{"formula": "Cs2SnTeO6", "sg": "R3", "xc": "PBEsol", "calculated smallest direct gap [eV]": 2.624}
{"formula": "BaPdIn", "sg": "P-6m2", "xc": "r²SCAN+rVV10", "density of states within about 0.2 eV of the Fermi level [states/eV per atom]": 0.792, "mean Fermi velocity [10⁵ m/s]": 4.569}
{"formula": "ordered In0.5Ga0.5O", "sg": "P3m1", "xc": "HSE06+D3(BJ)", "calculated smallest direct gap [eV]": 1.303}
{"formula": "Ca3Se2Te", "sg": "P-3m1", "xc": "N12", "hole mass (harmonic mean over directions) [m_e]": 0.400, "shear modulus (Hill average) [GPa]": 30.09, "Young's modulus (Hill average) [GPa]": 73.95, "elastic constant C11 [GPa]": 83.12, "elastic constant C12 [GPa]": 23.77}
{"formula": "CsRbNa2S2", "sg": "P4mm", "xc": "PBEsol", "bulk modulus [GPa]": 24}
{"formula": "SrAu2As2", "sg": "I4/mmm", "xc": "PET-OMAD-S (machine-learned potential)", "volume [Å³ per atom]": 22}
{"formula": "Cs2NaLiZn2O4", "sg": "Cm", "xc": "r²SCAN", "mean distance from the Cs site to its first shell of neighbours [Å]": 3.295}
{"formula": "PdNiAuIn", "sg": "Pmmm", "case": "-3% biaxial strain in the (001) plane", "xc": "r²SCAN", "density of states within about 0.2 eV of the Fermi level [states/eV per atom]": 0.285, "energy relative to the unstrained cell [meV/atom]": 21.14, "mean in-plane stress, positive in tension [GPa]": -7.707}
{"formula": "D019 MoIr3", "xc": "AM05", "formation energy [eV per atom]": -0.4}
{"formula": "Ba2Zn2BiSbF2", "sg": "P4mm", "xc": "PBEsol", "formation energy [eV per atom]": -1.8}
{"formula": "Co2Si3", "sg": "P-3m1", "xc": "PET-OMat-S (machine-learned potential)", "volume [Å³ per atom]": 12}
{"formula": "CuBSe2", "sg": "I-42d", "case": "on the lattice of CuBS2", "xc": "HSE06", "calculated smallest direct gap [eV]": 1.879}
{"formula": "PbGeTe4", "sg": "I422", "case": "+0.5% biaxial strain in the (001) plane", "xc": "PBEsol", "remark": "without LO-TO splitting", "highest zone-center phonon [cm⁻¹]": 164}
{"formula": "Al3As2Sb", "sg": "P3m1", "xc": "PBEsol", "remark": "doubtful", "electron effective mass [electron masses]": 0.10}
{"formula": "KCoO2", "sg": "P4/nmm", "case": "+2% biaxial strain in the (001) plane", "xc": "r²SCAN+rVV10", "remark": "not the ground state", "largest spin moment on one atom [μB]": 2.794, "energy relative to the unstrained cell [meV/atom]": 6.907, "mean in-plane stress, positive in tension [GPa]": 3.845}
{"formula": "Cu2SiSe3", "sg": "Imm2", "xc": "MS1", "remark": "doubtful: it includes the strain energy of another functional's geometry", "formation energy [eV per atom]": -0.2}
{"formula": "RbKMgH4", "sg": "I4mm", "case": "at 15 GPa", "xc": "PBEsol", "remark": "without LO-TO splitting", "highest zone-center phonon [cm⁻¹]": 1707}
{"formula": "Sc4PtIr3", "sg": "I4/mmm", "xc": "r²SCAN", "volume [Å³ per atom]": 17}
{"formula": "Ca2PdIn", "sg": "P4/mmm", "xc": "r²SCAN-L", "formation energy [eV per atom]": -0.6}
{"formula": "RbAcSeTe", "sg": "R3m", "xc": "PBEsol", "calculated band gap [eV]": 1.9}
{"formula": "Ga2Al4N5P", "sg": "P3m1", "case": "+2.25% biaxial strain in the (11-20) plane", "xc": "r²SCAN", "lowest optical phonon at the zone centre (negative if imaginary) [cm⁻¹]": 75.40}
{"formula": "PbSi4C", "sg": "Imm2", "xc": "r²SCAN", "density [g/cm³]": 4.760, "mean distance to the nearest neighbour [Å]": 2.204, "lattice constant a [Å]": 3.454, "lattice constant b [Å]": 3.897, "lattice constant c [Å]": 17.18, "mean distance from the Pb site to its 2 nearest neighbours [Å]": 2.401}
{"formula": "Ag2GaBSeS3", "sg": "P1", "xc": "PET-OMAD-S (machine-learned potential)", "bulk modulus [GPa]": 70}
{"formula": "ordered MgSe0.75Te0.25", "sg": "Cm", "xc": "PBEsol", "volume [Å³ per atom]": 28}